At the r2SCAN meta-GGA level, Ga2BAlN3As [Pm] shows a mean distance from Ga to its 2 nearest neighbours of 1.979 Å and a mean distance from B to its 2 nearest neighbours of 1.579 Å. According to r2SCAN meta-GGA, In2Ga2N3Sb [Pm] has a mean distance from Ga to its 2 nearest neighbours of 1.971 Å. According to r2SCAN meta-GGA, Ca$_3$La$_3$Al$_2$GaSi$_3$ [C2, no. 5] has a mean distance from Ga to its 2 nearest neighbours of 2.580 Å and a mean distance from Al to its 2 nearest neighbours of 2.564 Å. According to r2SCAN meta-GGA, AlGa$_3$N$_2$AsSb [Pmm2, no. 25] has a mean distance from Ga to its 2 nearest neighbours of 2.062 Å.